r2SCAN+rVV10 run on clean RuAl(110), surface Ru atom (bonded to 6 Al and 4 Ru, and to 2 F of the adsorbate; 0.1 Å above the adsorbate-free surface's top heavy atom) beside reacted hexafluorobutadiene (split into 3 × F (on Al and Ru) and C4F3 (on Al and Ru)), adsorption density 1.00 nm⁻² (remark: other products may be lower) finished: minimum Ru–Al bond length = 2.54 angstrom, d_max(Ru–Al) = 2.67 angstrom, shortest Ru–Ru bond length = 2.87 angstrom, largest bonded Ru–Ru distance = 3.10 angstrom, smallest r(Ru–F) to the adsorbed species = 2.24 angstrom, longest surface–adsorbate Ru–F bond = 2.25 angstrom